LiAgSe(100) surface (P2$_{1}$), 8.2 Å thick
functional: DFT (PBEsol)
electron affinity (EA): 3.5 eV